Simulation summary

SiC (F-43m), in biaxial tension in (111), equal strains in the plane, free along its normal | RPBE | average biaxial true stress at 0.8% equibiaxial strain: 4.32 GPa | average biaxial true stress at 2% equibiaxial strain: 10.2 GPa | average biaxial true stress at 4% equibiaxial strain: 18.7 GPa | average biaxial true stress at 6% equibiaxial strain: 25.5 GPa | average biaxial true stress at 8% equibiaxial strain: 30.9 GPa | average biaxial true stress at 10% equibiaxial strain: 35.1 GPa
indium arsenide InAs (F$\bar{4}$3m), under equibiaxial tensile strain in the (110) plane, relaxed along the normal | r²SCAN | average biaxial true stress at 12% equibiaxial strain: 9.07 GPa | average biaxial true stress at 14% equibiaxial strain: 9.60 GPa | average biaxial true stress at 16% equibiaxial strain: 9.83 GPa | average biaxial true stress at 18% equibiaxial strain: 9.88 GPa | average biaxial true stress at 20% equibiaxial strain: 9.77 GPa | average biaxial true stress at 22% equibiaxial strain: 9.51 GPa
cadmium telluride CdTe (F$\bar{4}$3m), under equibiaxial tensile strain in the (110) plane, relaxed along the normal | RPBE | average biaxial true stress at 0.8% equibiaxial strain: 0.44 GPa | average biaxial true stress at 2% equibiaxial strain: 1.06 GPa | average biaxial true stress at 4% equibiaxial strain: 2.03 GPa | average biaxial true stress at 6% equibiaxial strain: 2.87 GPa | average biaxial true stress at 8% equibiaxial strain: 3.55 GPa | average biaxial true stress at 10% equibiaxial strain: 4.05 GPa
TaAl3 (I4/mmm), D022 structure, in biaxial tension in (110), equal strains in the plane, free along its normal | RPBE (remark: past the first instability in r2SCAN) | average biaxial true stress at 14% equibiaxial strain: 21.7 GPa | average biaxial true stress at 16% equibiaxial strain: 22.2 GPa | average biaxial true stress at 18% equibiaxial strain: 22.5 GPa | average biaxial true stress at 20% equibiaxial strain: 22.4 GPa | average biaxial true stress at 22% equibiaxial strain: 22.1 GPa | average biaxial true stress at 24% equibiaxial strain: 21.8 GPa